When wurtzite ZnS doped with 50% Mg on the cation sites (stress-free, one quasi-random Zn24Mg24S48 cell) is calculated with DFT (LDA) (remark: not checked against measurements), the longitudinal sound speed along c at open circuit is 6.16 km/s.

When wurtzite-structure AlN containing 4.17 at.% gallium and 4.17 at.% gadolinium relative to total cations (stress-free, one quasi-random Al44Ga2Gd2N48 cell) is calculated with DFT-r2SCAN, the longitudinal sound speed along c at open circuit is 10.16 km/s.

We ran DFT-PBEsol on wurtzite ZnO doped with 8.33% Cd on the cation sites ((0001) film at 0% biaxial strain, one quasi-random Zn44Cd4O48 cell) (remark: not checked against measurements; the gap is narrow, which makes responses unsure) and found that its longitudinal sound speed along c at open circuit is 6.13 km/s.

We ran DFT-HSE06 on Sc-doped wurtzite ZnO with Sc on 8.33% of cation sites and charge-compensating vacancies on 4.17% of cation sites (stress-free, one quasi-random Zn42Sc4O48 cell) (remark: not checked against measurements) and found that its longitudinal sound speed along c at open circuit is 5.67 km/s.